Computed values

BH3 adsorbed on the Mo(110) surface with 2.3 preadsorbed Cp ligands per nm², 1.75 nm² surface supercell; rev-vdW-DF2; shortest interfacial B–Mo bond, adsorbate B to surface Mo 2.31 Å; shortest interfacial H–Mo bond, adsorbate H to surface Mo 1.99 Å; longest B-H bond length in the adsorbate 1.29 Å